First-principles data

AFQMC on cohesion (against r2SCAN) run on ordered AlAs0.5P0.5 (space group P-4m2) finished: auxiliary-field quantum Monte Carlo correction to the cohesive energy = 0.05 eV atom⁻¹
AFQMC on cohesion (against r2SCAN+rVV10) run on RaMg2Sb2 (space group P-3m1) finished: auxiliary-field quantum Monte Carlo correction to the cohesive energy = -0.11 eV atom⁻¹
AFQMC on cohesion (against r2SCAN) run on Li3N (space group P6/mmm) finished: auxiliary-field quantum Monte Carlo correction to the cohesive energy = 0.07 eV atom⁻¹
AFQMC on cohesion (against r2SCAN+rVV10) run on CuPt-ordered InGaP2 (space group R3m) finished: auxiliary-field quantum Monte Carlo correction to the cohesive energy = -0.05 eV atom⁻¹
AFQMC on cohesion (against r2SCAN+rVV10) run on CdInSbTe (space group R3m) finished: auxiliary-field quantum Monte Carlo correction to the cohesive energy = -0.08 eV atom⁻¹
AFQMC on cohesion (against r2SCAN) run on Mg2SnGeN4 (space group Pc) finished: auxiliary-field quantum Monte Carlo correction to the cohesive energy = 0.05 eV atom⁻¹
AFQMC on cohesion (against r2SCAN) run on AlAsO4 (space group I41md) finished: auxiliary-field quantum Monte Carlo correction to the cohesive energy = 0.05 eV atom⁻¹
AFQMC on cohesion (against r2SCAN) run on SrZn2P2 (space group P-3m1) finished: auxiliary-field quantum Monte Carlo correction to the cohesive energy = -0.03 eV atom⁻¹
AFQMC on cohesion (against r2SCAN) run on BaSr2Sb2O8 (space group R-3m) finished: auxiliary-field quantum Monte Carlo correction to the cohesive energy = -0.03 eV atom⁻¹
AFQMC on cohesion (against r2SCAN) run on BaMg2Cl6 (space group P-31m) finished: auxiliary-field quantum Monte Carlo correction to the cohesive energy = 0.05 eV atom⁻¹
AFQMC on cohesion (against r2SCAN) run on Ra2HCl2F (space group P4/nmm) finished: auxiliary-field quantum Monte Carlo correction to the cohesive energy = 0.03 eV atom⁻¹
AFQMC on cohesion (against r2SCAN) run on Na2Ti2O5 (space group C2/m) finished: auxiliary-field quantum Monte Carlo correction to the cohesive energy = -0.14 eV atom⁻¹
AFQMC on cohesion (against r2SCAN+rVV10) run on MgAl2Se4 (space group I-4) finished: auxiliary-field quantum Monte Carlo correction to the cohesive energy = -0.08 eV atom⁻¹
AFQMC on cohesion (against r2SCAN) run on trigonal Y2O2S finished: auxiliary-field quantum Monte Carlo correction to the cohesive energy = 0.11 eV atom⁻¹
AFQMC on cohesion (against r2SCAN) run on GaAlN2 (space group Pmc21) finished: auxiliary-field quantum Monte Carlo correction to the cohesive energy = 0.08 eV atom⁻¹
AFQMC on cohesion (against r2SCAN+rVV10) run on zinc-blende CdSe (space group F-43m) finished: auxiliary-field quantum Monte Carlo correction to the cohesive energy = -0.14 eV atom⁻¹